First-principles data

ScAl2 (Fd-3m), 0.2 at.% excess Sc by r2SCAN + transition-state theory with r2SCAN vibrations (remark: this method missed its lab check on diffusion in compounds; a lower path may exist) => local Arrhenius slope −kB ∂ln D/∂(1/T) at 300 °C for net-transport, non-tracer D of whole formula units 1.73 eV, base-10 logarithm of the diffusion coefficient for net transport of the compound as whole formula units, non-tracer, in cm²/s, at 100 °C -27.5, base-10 logarithm of the diffusion coefficient for net transport of the compound as whole formula units, non-tracer, in cm²/s, at 300 °C -19.3, base-10 logarithm of the diffusion coefficient for net transport of the compound as whole formula units, non-tracer, in cm²/s, at 400 °C -17.1, D0 for net transport of whole formula units (not tracer) 8e-05 cm²/s, activation volume for net-transport (non-tracer) diffusion of whole formula units 0.58 atomic volumes